* zirconium ruthenium niobium nitride (Zr₂RuNb₂N₅) (space group R3m, rhombohedral): PET-OMAD-S (machine-learned potential) K0 258 GPa
* Re-Ag compound Re₂Ag (space group Cmmm, orthorhombic): PET-MAD-S 1.6 (machine-learned potential) (remark: doubtful: it relaxed to a cell whose proportions differ from the given one's by over 8%) K0 260 GPa
* ruthenium cobalt silicide (RuCoSi₄) (space group P4/mmm, tetragonal): PBE K0 170 GPa
* HCrSe₂ (space group Cmcm, orthorhombic): PET-OMat-S (machine-learned potential) K0 54 GPa